First-principles data

When the (In_Ga + F_N) complex in GaN (charge state +2, Cs symmetry) is calculated with PBEsol at r2SCAN's lattice, the mean distance from F to 3 Ga neighbours (for the defect's F, 72-site cell, one k-point) is 2.190 Å.